First-principles data

When a S dopant on a Se site (S_Se) in chalcopyrite AgAlSe2 (1 in 16) is calculated with HSE06 hybrid DFT, the substitution energy is -0.24 eV. We ran DFT (PBEsol) on a (010)-oriented surface of Mn2Ta2O7 (#12) (8.9 Å film) (remark: not the ground state) and found that its electron affinity is 3.58 eV. We ran r²SCAN+D3(BJ) on a neutral In-on-Zn antisite defect (In_Zn) in Au2Zn2In (#127) (30-atom cell, from the pure elements) (remark: doubtful: it includes the strain energy of another functional's geometry) and found that its formation energy is 0.18 eV. We ran DFT (PBEsol) on RuPt (#187) and found that its density of states within about 0.2 eV of the Fermi level is 1.349 states/eV per atom and its mean Fermi velocity is 3.672 10⁵ m/s. We ran r²SCAN+D3(BJ) on Sn substituting for Al (8-fold site) in Y3ScAl4 (P4/mmm) (1 in 16) and found that its density of states within about 0.4 eV of the Fermi level is 0.508 states/eV per atom. When a Ru dopant on a Cu site (Ru_Cu) in chalcopyrite-type CuPN2 (1 in 8) is calculated with DFT (PBEsol), the net spin moment of the cell is 1.031 μB and the largest spin moment on one atom is 0.528 μB. We ran optB88-vdW on a neutral Se-on-Hg antisite defect (Se_Hg) in HgZn2Se2Te (#156) (24-atom cell) and found that its calculated widest gap near the Fermi level is 0.345 eV and its calculated gap between filled and empty levels is 0.345 eV. When Co4Pt3Pd2Ni (#123) is calculated with EAM (force field), the shear modulus (Hill average) is 64.05 GPa, the Young's modulus (Hill average) is 174.5 GPa, the elastic constant C11 is 314.4 GPa, the elastic constant C12 is 140.5 GPa, the elastic constant C13 is 188.3 GPa and the elastic constant C33 is 240.5 GPa. When a Pb dopant on a Sn site (Pb_Sn) (site 3 of 4) in NiAuSn6 (#12) (1 in 24) is calculated with r2SCAN meta-GGA, the lattice constant a is 13.35 Å, the lattice constant b is 9.306 Å, the lattice constant c is 9.388 Å, the mean distance from the doped site to its 4 nearest neighbours is 2.920 Å and the change in volume per atom is 0.510 %. When Ge substituting for Si in Nb4SiC2P (P-6m2) (1 in 4) is calculated with r2SCAN meta-GGA, the density of states within about 0.4 eV of the Fermi level is 0.319 states/eV per atom. When a (100)-oriented surface of PtCu3 (#139) (7.4 Å film) is calculated with MEAM (force field), the surface energy is 1.67 J/m2. When a neutral S vacancy (site 1 of 3) in HfPt2S3Se3 (P3m1) (36-atom cell, from the pure elements) is calculated with r²SCAN+D3(BJ), the formation energy is 2.45 eV. When a neutral vanadium-on-Zn antisite defect in VPd9Zn2 (#123) (48-atom cell, from the pure elements) is calculated with HSE06 hybrid DFT (remark: doubtful: it includes the strain energy of another functional's geometry), the formation energy is 0.06 eV. We ran DFT (PBEsol) on a (11-20)-oriented surface of HfNbCN (#156) (6.2 Å film) and found that its work function is 3.94 eV. We ran r2SCAN meta-GGA on a Zn dopant on a Cu site (Zn_Cu) in TlCuHfSe3 (#63) (1 in 6) and found that its lattice constant a is 3.842 Å, its lattice constant b is 14.76 Å, its lattice constant c is 10.19 Å, its mean distance from the doped site to its 4 nearest neighbours is 2.424 Å and its change in volume per atom is 0.733 %. When an I dopant on a Se site (I_Se) (next to 3 Zr) in ZrPtSe2Te2 (#156) (1 in 8) is calculated with vdW-DF-C09, the density of states within about 0.4 eV of the Fermi level is 0.320 states/eV per atom. When a (110)-oriented surface of Mn2FeAs (#216) (6.0 Å film) is calculated with r2SCAN meta-GGA (remark: doubtful: it includes the strain energy of another functional's geometry), the surface energy is 1.54 J/m2. We ran r2SCAN meta-GGA on the (010) surface of SmSeO3Cl (Pnma) (3.6 Å film) and found that its ionization energy is 7.04 eV. When a (100)-oriented surface of LaFeSi2 (#63) (4.1 Å film) is calculated with DFT (PBEsol), the work function is 3.49 eV. We ran r²SCAN+SOC on the (110) surface of CaLaPdAu (F-43m) (7.6 Å film) and found that its density of states within about 0.2 eV of the Fermi level is 0.698 states/eV per atom. When Cu2MnZrS4 (#42) is calculated with r2SCAN meta-GGA, the largest spin moment on one atom is 4.185 μB. We ran DFT-LDA on a neutral Zr-on-Ca antisite defect (Zr_Ca) in CaY2ZrP4 (#10) (32-atom cell) and found that its density of states within about 0.4 eV of the Fermi level is 0.195 states/eV per atom. When a (010)-oriented surface of Cs2Cd2OSe2 (#12) (10.8 Å film) is calculated with r²SCAN+D4, the ionization energy is 4.59 eV. We ran r2SCAN meta-GGA on a Pd dopant on a Cu site (Pd_Cu) (site 1 of 2) in luzonite Cu3AsS4 (1 in 15) and found that its substitution energy is 0.67 eV. We ran vdW-DF-cx on CsRbTe3 (#36) and found that its hole mass (harmonic mean over directions) is 0.547 m_e. When a neutral Hf vacancy (V_Hf) (site 1 of 3) in Hf3Zr4CN6 (#1) (28-atom cell, from the pure elements) is calculated with r2SCAN meta-GGA, the formation energy is 2.33 eV. When a (111)-oriented surface of La6In2N (#225) (5.8 Å film) is calculated with HSE06 hybrid DFT, the calculated band gap is 0.00 eV. We ran HSE06 hybrid DFT on Zr6GeSb2 (#189) and found that its calculated band gap is 0.00 eV. When a Rh dopant on a vanadium site (Rh_V) in VSe (#194) (1 in 18) is calculated with r2SCAN meta-GGA (remark: not the ground state), the lattice constant a is 3.797 Å, the lattice constant c is 6.124 Å, the mean distance from the doped site to its 8 nearest neighbours is 2.760 Å and the change in volume per atom is -0.898 %. When a (001)-oriented surface of ZrPtGa2 (#62) (9.8 Å film) is calculated with DFT (PBEsol), the density of states within about 0.2 eV of the Fermi level is 0.580 states/eV per atom. We ran LDA+U on a Se dopant on a vanadium site (Se_V) in scheelite-type ScVO4 (#88) (1 in 8) and found that its net spin moment of the cell is 1 μB and its largest spin moment on one atom is 0.656 μB. We ran r²SCAN+D3(BJ) on the neutral O interstitial (O_i) in Sc3SiC (#221) (40-atom cell) (remark: doubtful: the cells may differ in a second way, such as a distortion that only some of them made, so their differences needn't come from the stated change) and found that its density of states within about 0.4 eV of the Fermi level is 0.471 states/eV per atom.